We ran r2SCAN meta-GGA on an isolated 0.67 nm thick (110) slab of tungsten [Im-3m] (thickness: 3 atomic layers, adsorbate: O (ordered, top side only), coverage: 7 atoms/nm²) and found that its z(O) − z(highest film atom) is 1.16 Å and its shortest O–W adsorbate–substrate distance is 2.00 Å.
We ran non-spin-polarized r²SCAN+rVV10//rev-vdW-DF2 in VASP on the reaction Ti(N(CH3)2)2(NH2)* → Ti(N(CH3)2)(NH2)* + N(CH3)2* on TiN(100) (remark: the same calculation in rev-vdW-DF2 missed its lab check; these minima needn't be the lowest) and found that its activation barrier of the forward step, referenced to the local minimum just before the saddle point is 1.425 eV and its barrier of the reverse reaction from the nearest minimum on the product side of the transition state is 0.732 eV.
When an O vacancy in amorphous In-Ga-Zn oxide (In:Ga:Zn = 2:1:2) (161-atom sample no. 4, Fermi level at the conduction band minimum, against ½O2) is calculated with HSE06 hybrid DFT (remark: a learned potential made the glass; not checked against measurements; corrected for the glass's own relaxation), the E_f + Em (lowest formation energy, long-range migration barrier), q = +2 is 3.11 eV.
When gaseous Ru(MeCp)H (name: hydrido(methylcyclopentadienyl)ruthenium) is calculated with ωB97M-V//ωB97X-D3(BJ) (remark: a ground state's spin is unsure), the Ru 4d weight in the excess-electron MO of the relaxed anion is 66 %, the C 2p weight in the excess-electron MO of the relaxed anion is 28 %, the contribution from outside the free atoms' occupied shells to the extra electron's orbital in the optimised anion is 6 % and the RMS radius of the excess-electron orbital in the relaxed anion is 1.8 Å.
When an In atom (bonded to 5 O at 2.01 to 2.35 Å) in low-density amorphous InGaZnO4 (4.75 g/cm³) (defect-free, melt-quenched sample 2) is calculated with LAK on r²SCAN geometries (remark: such values missed their lab check, which had only other elements; a learned potential made the glass), the ¹¹⁵In quadrupole coupling C_Q (eQV_zz/h) is -188 MHz.
We ran r²SCAN+rVV10 on the reaction N-H* + Ru(tmm)(CO)3 → N-Ru(CO)3(tmm·H)* (Ru(tmm)(CO)3 = tricarbonyl(trimethylenemethane)ruthenium) at a full inhibitor layer of butylamine (bound by BuNH2 → C4H11N*; 1.7 per nm²) on amorphous Si3N4 with surface densities of 4.3 NH2 and 4.3 NH per nm² (lateral cell area: 1.16 nm²) (remark: not checked against measurements; its edge-sharing tetrahedra may be unusually reactive; one patch of a glass that a learned potential made; other bonds change too; the slab has a lower form) and found that its reaction energy from the separated reactants to the adsorbed products is -0.86 eV.
We ran rev-vdW-DF2 on CCHCHC(C)CHC/Ru(0001) (remark: this method missed its lab check) and found that its ΔEf [CH4(g)/H2(g) reference] is 6.51 eV.
When the nearest metal to an H on metal at an O vacancy holding two H (charge 0) in amorphous Ga-Zn oxide (Ga:Zn = 5:1) is calculated with r²SCAN ΔSCF (remark: not checked against measurements; a learned potential made the glass), the Ga 2p core-level shift (CLS) averaged over 4 Ga sites and referenced to the mean Ga binding energy in the defect-free film is -0.05 eV, the Ga 2p XPS binding-energy shift from the element's average in the defect-free film (lowest of 4 sites occupied by Ga) is -0.27 eV, the highest gallium 2p binding-energy shift among the 4 sites occupied by gallium, with that element's mean in the defect-free film taken as zero is 0.14 eV and the 1σ spread of the Ga 2p core-level binding-energy shift over 4 sites where that atom is Ga is 0.23 eV.
When the etch step (*CH2)(*O)2SiF + HCl(g) → (*O)2SiClF + *CH3 (HCl breaking the Si-C back bond; CH2 in place of one of the site's O neighbours) on silanol-terminated alpha-cristobalite SiO2 (101) surface, 4.9 OH nm⁻², all single silanols (lateral cell area of 1.63 nm²) is calculated with transition-state theory on rev-vdW-DF2//r²SCAN+rVV10 (remark: r2SCAN+rVV10 missed its lab check on barriers), the log10 of the pseudo-first-order rate constant in s⁻¹ per free site, from the gas at 1 Torr and 25 °C is -30.0, the log10 of the pseudo-first-order rate constant in s⁻¹ per free site, from the gas at 1 Torr and 250 °C is -16.0, the log10 of the pseudo-first-order rate constant in s⁻¹ per free site, from the gas at 1 Torr and 600 °C is -8.5, the log10 of the rate coefficient in s⁻¹ for crossing the activation barrier from the adsorbed state, 25 °C is -27.0, the log10 of the rate coefficient in s⁻¹ for crossing the activation barrier from the adsorbed state, 250 °C is -10.2 and the log10 of the rate coefficient in s⁻¹ for crossing the activation barrier from the adsorbed state, 600 °C is -1.2.
When the aqueous cleavage of the In-N bond of [In(OH)3-NH2]⁻ (a cluster model of InN in an alkali) by acid hydrolysis with H3O⁺ (reactants plus 3 explicit H2O, etchant conc. 1 M, hydrolysis route) is calculated with r²SCAN-D4/SMD//B3LYP-D4 (remark: this method missed its lab check; includes the metal's uptake of water; the metal may hold too few waters), the complexation free energy at 25 °C (reactant complex minus separated reactants) is -123.8 kJ/mol, the ΔGTS relative to the free reactants for In–N bond scission at 25 °C is -79.4 kJ/mol and the ΔG of the product complex vs. separated reactants (25 °C) is -105.6 kJ/mol.
We ran HSE06 on r²SCAN+rVV10 geometries on wurtzite AlN alloyed with Mg and Ta at 16.7% and 8.33% of the cation sites, respectively (uniform switching path through layered-hexagonal, (0001) film, ε_biax = 0%, one quasirandom Al36Mg8Ta4N48 cell) (remark: not checked against measurements) and found that its barrier height for polarization switching is 318.0 meV per formula unit.
When an O atom (bonded to 2 Al at 1.77 to 1.93 Å and 1 Zr at 2.15 Å; 2.4 Å from the defect's centre; 1.0 Å into the amorphous Al2O3 from the interface) at interstitial H (charge -1; 2.3 Å into the amorphous Al2O3 from the interface) in a stack of orthorhombic Hf0.5Zr0.5O2(100) film on an amorphous Al2O3 substrate is calculated with PBEsol ΔSCF on HSE06 geometries (remark: atoms' shifts narrowly missed their lab check; one small model of the interface; the alloy is an ordered stand-in; includes a wider rearrangement of the stack; atoms move off their sites), the ΔBE (O 1s, same atom, with defect minus without) is -0.15 eV, the O 1s ΔBE, initial-state part (with defect minus without, same atom) is -0.15 eV and the final-state relaxation contribution to the O 1s BE shift vs. the same atom with no defect is 0.00 eV.
We ran ωB97X-D3(BJ) on gaseous SeCl(NCO)⁺ (doublet, cation of: chloro(isocyanato)selenium) and found that its Hirshfeld charge of the selenium atom is 0.68 e, its Hirshfeld charge of the chlorine atom is 0.14 e, its Hirshfeld charge on the isocyanato ligand is 0.17 e, its Hirshfeld spin on Se is 0.62, its Hirshfeld spin on Cl is 0.13 and its Hirshfeld spin population on the isocyanato ligand is 0.24.
We ran transition-state theory on optB88-vdW//r²SCAN+rVV10 (no better than guessing on published processes) on the initial uptake of MoCl5 after the inhibitor 1-octanethiol (100 Pa; a full layer wherever it stays) on clean Mo(110) vs. amorphous SiO2 with 4.1 OH/nm² (precursor partial pressure 10 Pa) (remark: r2SCAN+rVV10 missed its lab check on sticking probabilities; first steps on ideal surfaces, not a film's selectivity; one patch of a glass that a learned potential made; the slab has a lower form; this approach missed its lab check on selectivity; uptake on Mo(110) is rough; uptake on SiO2 may be too low) and found that its log10 of the Mo(110)/SiO2 uptake rate ratio at 250 °C is -26.4, its log10 of the Mo(110)/SiO2 uptake rate ratio at 400 °C is -21.2 and its log10 of the Mo(110)/SiO2 uptake rate ratio at 550 °C is -17.4.
When an interstitial nitrogen atom in purple gold [Fm-3m] (in 1 bar NH3 + 1 bar H2, provided no compound precipitates) is calculated with RPBE on rescaled r²SCAN geometries (remark: not checked against measurements), the base-10 logarithm of the solid solubility of nitrogen at 100 °C in atoms per matrix atom is -27.4, the base-10 logarithm of the solid solubility of nitrogen at 400 °C in atoms per matrix atom is -14.1 and the base-10 logarithm of the solid solubility of nitrogen at 800 °C in atoms per matrix atom is -7.8.
When a Zn atom (bonded to 4 O; 2.54 Å from the defect) at an O vacancy holding two H (charge +2; as one H on metal and a hydroxyl; the missing O was bonded to 3 In and 1 Zn; nearest metals Zn at 1.9 Å, In at 2.2 Å, In at 2.2 Å, In at 2.7 Å and Zn at 3.3 Å) in amorphous indium-zinc oxide (1:1 In:Zn) is calculated with HSE06 on r²SCAN geometries (remark: such values missed their lab check; a learned potential made the glass; the structure isn't a minimum in HSE06), the ⁶⁷Zn quadrupolar coupling constant C_Q is 10.0 MHz.
When the gas-phase reaction Zr(NMe2)3(OEt) → ZrH(NMe2)3 + MeCHO is calculated with PBE0-D3(BJ) (remark: not checked against measurements; the saddle lies below the separated products), the one-step activation enthalpy at 298 K is 212.3 kJ/mol and the one-step entropy change on activation at 298 K and 1 bar is -15 J/(mol K).
We ran r2SCAN meta-GGA on H interstitial in a TiN(001)/amorphous Al2O3/TiN(001) stack (z = 7.4 Å from the electrode's outer plane, interface 1, within a-Al2O3, 8.6×10¹³ cm⁻²) (remark: one site in one model; includes a wider rearrangement of the stack; only one void was searched; not checked against measurements) and found that its defect formation energy at the electrode Fermi level, referenced to H2 molecules is -0.35 eV.
We ran DFT (PBEsol) on Fe migration by the interstitial mechanism in HfO2 [Pca21] (path: the lowest for long-range travel along one line, charge 0) (remark: the supercell may bias an open shell's anisotropy; not checked against measurements) and found that its lowest principal component of the activation elastic dipole tensor, transition state minus the orientation average of the ground state (positive if the crystal expands) is -3.5 eV, its ΔP2 (ΔP1 ≤ ΔP2 ≤ ΔP3), principal values of the saddle-point elastic dipole minus the orientation-averaged ground-state dipole, positive = expansive is -0.7 eV and its highest principal value of the activation elastic dipole tensor (saddle point minus orientation-averaged ground state, positive for expansion) is 14.0 eV.
We ran PBE0-D3(BJ) on the gas-phase reaction TiBr4 + SiH4 → TiHBr3 + SiH3Br and found that its transition-state imaginary wavenumber (magnitude) is 159 cm⁻¹, its Si···H separation in the TS structure for the bond undergoing scission is 1.679 Å, its Ti···Br separation in the TS structure for the bond undergoing scission is 2.538 Å, its Ti-H distance of the forming bond at the TS is 1.779 Å and its Br-Si distance of the forming bond at the TS is 2.494 Å.
When a Ge dangling bond (backed by two Si and one Ge) with added H near the interface of SiO2 on relaxed Si0.5Ge0.5(001) (0.5 Å into the Si0.5Ge0.5 from interface 2) is calculated with r2SCAN meta-GGA (remark: one site in one model; this method missed its lab check), the Ge-H bond length, charge state 0 is 1.527 Å, the harmonic Ge-H stretch wavenumber, charge state 0 is 2126 cm⁻¹, the anharmonic Ge–H stretch-mode frequency at charge state 0 is 2063 cm⁻¹, the harmonic Ge-D stretching-mode wavenumber in the 0 charge state is 1514 cm⁻¹ and the anharmonic fundamental Ge–²H stretch wavenumber, charge state 0 is 1482 cm⁻¹.
We ran HSE06 ΔSCF on r²SCAN+rVV10 geometries on a surface O atom (bonded to H and Ti, and to Hf of the adsorbate; donating an H bond to O; 0.1 Å below the adsorbate-free surface's top heavy atom) beside the adsorbed product of the step O-H* + HfCl4 → O-HfCl3* + HCl on hydroxylated anatase TiO2(001), with 4.7 terminal OH per nm² (coverage 0.78 per nm²) (remark: its lab check passed, but had no case like this; the real surface's full reconstruction is left out; the product may have lower forms) and found that its O 1s core ionization energy (relative to the vacuum level of the surface with no adsorbate, calibrated using one experimental peak) is 537.15 eV and its ΔBE(O 1s) vs. the substrate peak is 1.39 eV.
We ran r²SCAN+rVV10 on Hf on W's site beside a vacancy of S in free-standing monolayer 2H-WS2 (remark: not checked against measurements) and found that its pair binding energy for neutral defects (positive means attraction) is 0.12 eV.
When the reaction [C8H17S]* + MoCl5 → Cl* + [C8H17S]MoCl4 at a full inhibitor layer of 1-octanethiol (bound by OctSH + OH* → C8H17S* + H2O; 4.5 per nm²), less one molecule per cell, on amorphous Al2O3 film surface with an areal OH density of 7.2/nm² (surface cell area 1.11 nm², p = 10 Pa) is calculated with transition-state theory on optB88-vdW//r²SCAN+rVV10 (remark: not checked against measurements; from a constrained structure, not a true saddle; one patch of a glass that a learned potential made; the slab has a lower form; the true top may be higher; with estimated vibrations), the Arrhenius activation energy of the reaction from the adsorbed state at 400 °C is 0.72 eV, the decadic logarithm of the rate coefficient in s⁻¹ for reaction out of the adsorbed state at 400 °C is 7.8 and the decadic logarithm of the reaction probability per incident molecule at 400 °C is -2.5.